DFT results

CsAg2RhCl6 in R-3 by PBEsol+DMFT => max. long-lived d moment (PM state) 0.038 Bohr magnetons, maximum short-time (τ = 0) d-shell moment 1.089 Bohr magnetons